DFT results

Task: estimate the r²SCAN+rVV10 result for SrMgIn2 (Cmcm).
Answer: mean atomic volume 27 Å³ per atom

Task: estimate the r²SCAN+rVV10 result for the (102) surface of MgZnTe2 (I-42d).
Answer: E_vac − E_VBM 5.7 eV